First-principles data

1. BiIr2O7 (space group Pmm2, No. 25): r²SCAN+rVV10 energy of formation -0.68 eV per atom
2. orthorhombic ZrO<sub>2</sub> (space group Pbcn), spin-unpolarized: r²SCAN+U energy of formation -3.80 eV per atom [experiment: ZrO2 (phase not stated): formation enthalpy -1097 kJ/mol (298 K)]
3. hexagonal Ni<sub>7</sub>B (space group P6<sub>3</sub>/mmc): r²SCAN energy of formation 0.01 eV per atom
4. trigonal HfTaW<sub>2</sub> (space group P3m1): r²SCAN energy of formation -0.08 eV per atom
5. Pb3Ru2O8 (space group C2): r²SCAN energy of formation -1.16 eV per atom
6. Ba2LaGaS5 (space group Pnma): r²SCAN energy of formation -2.03 eV per atom
7. monoclinic NaHg<sub>6</sub>InSi<sub>4</sub>O<sub>4</sub>F<sub>24</sub> (space group C2): HSEsol energy of formation -2.38 eV per atom
8. triclinic KLiLa<sub>5</sub>MoTc<sub>4</sub>O<sub>18</sub> (space group P1): HSE energy of formation -2.52 eV per atom
9. rhombohedral TiSiOF<sub>6</sub> (space group R3m): r²SCAN+rVV10 energy of formation -3.40 eV per atom
10. monoclinic In<sub>3</sub>SbS<sub>4</sub> (space group P2<sub>1</sub>/m): r²SCAN+rVV10 energy of formation -0.64 eV per atom
11. Ag2O5RuSc (space group P1, No. 1): r²SCAN energy of formation -1.52 eV per atom
12. rhombohedral SrNb<sub>2</sub>O<sub>5</sub> (space group R3m): r²SCAN energy of formation -2.97 eV per atom
13. GeSbSe (space group P-3m1): r²SCAN+rVV10 energy of formation -0.10 eV per atom
14. Au2Sn2BO5(BO3) (space group P21): r²SCAN+rVV10 energy of formation -1.63 eV per atom
15. hexagonal Tc<sub>4</sub>Os<sub>3</sub>Al (space group P-6m2): r²SCAN energy of formation -0.06 eV per atom
16. monoclinic YMo<sub>5</sub> (space group P2<sub>1</sub>/c): r²SCAN energy of formation 0.06 eV per atom
17. CsK4BaMg8Ga8(NO)F48·2H2O (space group P1): r²SCAN energy of formation -3.06 eV per atom
18. orthorhombic Sr<sub>2</sub>CoSe<sub>4</sub> (space group Pbcm): r²SCAN energy of formation -1.32 eV per atom
19. triclinic SrPrEuNbO<sub>6</sub> (space group P-1): r²SCAN energy of formation -3.27 eV per atom
20. LiVWO6 (space group P-1): r²SCAN+rVV10 energy of formation -2.45 eV per atom
21. trigonal SnSiTe<sub>3</sub> (space group P-31m): r²SCAN+rVV10 energy of formation -0.19 eV per atom
22. monoclinic Li<sub>4</sub>Ni<sub>3</sub>Pd<sub>3</sub>Nb<sub>2</sub>O<sub>16</sub> (space group Cm): r²SCAN+U energy of formation -1.73 eV per atom
23. Co3WN5 (space group Cm): r²SCAN energy of formation -0.01 eV per atom
24. ZnGaAlO4 (space group C2/m): r²SCAN energy of formation -2.45 eV per atom